Calculated properties

HSE06+D3 predicts that PtSn2S6 (P-31m) has a calculated direct band gap of 2.40 eV, a mass density of 5.57 g/cc and an energy relative to the most stable decomposition products of -14 meV atom⁻¹.
r2SCAN, from the Fermi surface predicts that Sn5Sb6 (R-3m) has a ⟨ħω_p⟩ of 5.44 eV.
r²SCAN predicts that the (110) CaMnB4 surface (Cmmm) has a surface energy per unit area of 2.52 J/m².
r2SCAN+rVV10 predicts that the (210) LaRu3C surface (Pm-3m) has a surface energy per unit area of 2.12 J/m².
Boltzmann equation in the hybrid HSE06 gives Hf2Ta2O9 (P2/m) (temperature: 300, grain: 20) a mean phonon thermal conductivity at 300 K from Boltzmann transport with the HSE06 hybrid functional of 11.21 W/m·K, a lattice contribution to the thermal conductivity at 300 K, minimized over direction (Boltzmann equation, HSE06 hybrid functional) of 5.37 W/m·K, a κph anisotropy ratio (max/min, 300 K, HSE06-BTE) of 2.88, an average phonon linewidth as a percentage of frequency at 300 K from a BTE calculation at the HSE06 level of 1.80 %, an off-diagonal share of the lattice thermal conductivity at 300 K in an HSE06 BTE calculation of 4.00 % and an average lattice thermal conductivity at 300 K for a grain size of 20 nm (HSE06) of 5.7 W/m·K.
r2SCAN+rVV10 gives HfTa2Sb (Cmcm) a mass density of 13.95 g/cc, an energy relative to the most stable decomposition products of -3 meV atom⁻¹, an atomization energy per atom of 6.88 eV/atom and a DOS at the Fermi level of 0.46 per eV per atom.
r2SCAN+rVV10 gives Bi4NiTe3 (R3m) a volume of 30.3 Å3/atom.
an index that was given by hand predicts that NiSi2 (Fm-3m) (gap: HSE06) (remark: with an index that was given by hand) has a mask's best-focus shift between two pitches of 15.1 nm, a thickness giving an optical density (OD) of 3 at a wavelength of 193 nm of 41 nm, an image contrast of the mask's dense lines of 90.9 %, a film refractive index at 193 nm of 0.80 and a film extinction coefficient at 193 nm of 2.75.